First-principles data

Within r2SCAN+rVV10, a W_i center in hexagonal boron nitride is found to have a dNN(W–N) at q = +3 of 2.26 Å, a dNN(W–N) at q = +2 of 2.26 Å, a dNN(W–N) at q = +1 of 2.29 Å and a dNN(W–B) at q = 0 of 2.31 Å.

Within DD-RSH-CAM, a W_Sc center in Al7N8Sc (Cm, no. 8) (alloy with ordered site occupancies) is found to have a dNN(W–N) at q = +3 of 1.85 Å, a magnitude of the W displacement from its lattice site for defect charge +3 of 0.03 Å, a dNN(W–N) at q = +2 of 1.89 Å, a magnitude of the W displacement from its lattice site for defect charge +2 of 0.04 Å, a dNN(W–N) at q = +1 of 1.96 Å and a magnitude of the W displacement from its lattice site for defect charge +1 of 0.13 Å.

Within DD-RSH-CAM, W on Y's site in YAl3N4 (Cm) (an ordered alloy) is found to have a dNN(W–N) at q = +3 of 1.83 Å, a magnitude of the W displacement from its lattice site for defect charge +3 of 0.03 Å, a dNN(W–N) at q = +2 of 1.88 Å, a magnitude of the W displacement from its lattice site for defect charge +2 of 0.01 Å, a dNN(W–N) at q = +1 of 1.95 Å and a magnitude of the W displacement from its lattice site for defect charge +1 of 0.14 Å.